DFT results

Crystal	Space group	Functional	Reflectivity (450 nm) [%]	Reflectivity (550 nm) [%]	Reflectivity (633 nm) [%]	Reflectivity (650 nm) [%]
PdMoNbTi	#99	DFT-r2SCAN	61	63	59	59
CuIrGe4	#140	DFT-r2SCAN	57	56	58	58